crystal  space group  case  functional  remark  result
AlGaO3 (010)  Pna21  -  r2SCAN meta-GGA  -  ionization energy 7.42 eV
BiO3Sc  R3c  -  r2SCAN meta-GGA  -  density 7.29 g/cm³; energy above competing phases 26 meV/atom; cohesive energy 5.49 eV/atom
LaMn3O12V4  Im-3  -  r²SCAN+U  -  density 5.54 g/cm³
Co5Ga  C2/m  -  r2SCAN meta-GGA  -  largest atomic moment 1.86 μB; magnetisation 1.46 T; size of the spin polarisation at Fermi level 58 %; lead of parallel spins over the best other order 61 meV per magnetic atom
Sc3Pd2In3  P-62m  (21-30) surface  r2SCAN meta-GGA  -  surface energy 1.32 J/m2
Li4NpO5  I4/m  -  HSE06 hybrid DFT  -  largest atomic moment 0.95 μB; magnetisation 0.00 T; lead of parallel spins over the best other order -2 meV per magnetic atom
CaGdO2  R-3m  interstitial N  r2SCAN meta-GGA  with one O atom pushed out of its site  volume that one added N atom takes up 20.5 Å³
ZnIn16Ge7Te32  I-4  (112) surface  r2SCAN meta-GGA  may be polar  surface energy 0.26 J/m2
GeSc2Te4  C2/m  -  HSE06 hybrid DFT  -  volume 29.9 Å³/atom
AlNO2Zn2  Cmc21  -  HSE06 hybrid DFT  -  net magnetic moment 0.00 μB/atom
InSb2Te4  R-3m  compare: mixture  LDA against the same mixture relaxed again  -  energy in LDA above the mixture of its competing phases 8 meV per atom
Ca8In3  P-1  -  r2SCAN meta-GGA  -  formation energy -0.42 eV/atom
O5PV  P4/nmm  -  G0W0@r²SCAN  -  calculated least direct gap by G0W0 with spin-orbit coupling 3.81 eV; calculated excess of the least direct gap over the band gap by G0W0 with spin-orbit coupling 0.28 eV
InSc2Se4  Cmcm  -  HSE06 hybrid DFT  -  calculated band gap 0.00 eV
BiIr6O36Sc17  P1  -  an optimally tuned hybrid with spin-orbit coupling  -  calculated band gap 3.58 eV
CaGd4O7 (01-1)  P-1  -  r2SCAN meta-GGA  -  ionization energy 5.64 eV
HNaO9Si3Sr2  P-1  -  r2SCAN meta-GGA  -  volume 13.2 Å³/atom
CuMg16P16Sr7  Cm  -  r²SCANh  -  calculated band gap 0.00 eV
Ba2MoN3 (010)  Cmce  -  r2SCAN meta-GGA  on (010), C next to Ba, H to N  energy of CH4's fragments side by side in r2SCAN 0.47 eV
As2CuPbS5Tl (111)  P-1  -  r2SCAN meta-GGA  -  ionization energy 4.88 eV
ZrMnAl  Amm2  -  r2SCAN meta-GGA  -  shear modulus 83 GPa; Young's modulus 194 GPa
BaLa2O4  Fd-3m  -  r²SCAN+rVV10  -  electrons' distance to the next band at their edge 0.29 eV; holes' least distance to the next band, among the states near their edge 0.00 eV; hole mass in the lightest direction 1.71 mₑ; hole mass in the heaviest direction 1.71 mₑ; distance from the holes' edge to the other spin's 0.00 eV; holes' distance to the next band at their edge 0.00 eV
Al10CoRh3 (21-30)  P63/mmc  no spin  r2SCAN meta-GGA  -  surface energy 1.71 J/m2
AgGaHg2S4  I-42m  S_i center  r²SCAN, against HSE06's band edges  -  defect's donor level, below the conduction-band bottom 0.63 eV; defect's deepest level, from the nearer band edge 0.56 eV
LuFe2Co  R-3m  (11-26) surface  r2SCAN meta-GGA  -  work function 3.70 eV
OSc  Fm-3m  -  r2SCAN meta-GGA  -  net magnetic moment 0.00 μB/atom
Cd8CrHg3Te12  P1  -  r²SCAN+rVV10  the magnetic order is undecided  largest atomic moment 3.63 μB; magnetisation 0.06 T; lead of parallel spins over the best other order 1 meV per magnetic atom
CoFe6In  P4/mmm  -  r2SCAN meta-GGA  -  volume 12.7 Å³/atom
Ag8B8C31N32Os  P1  -  r2SCAN meta-GGA  -  calculated band gap 1.62 eV
LaO6PdSb  P312  -  HSE06 hybrid DFT  -  calculated band gap 3.55 eV
AlGa2Sb3 (100)  I-4m2  -  r2SCAN meta-GGA  -  surface energy 0.60 J/m2
S2Y  C2/m  -  r2SCAN meta-GGA  -  formation energy -2.01 eV/atom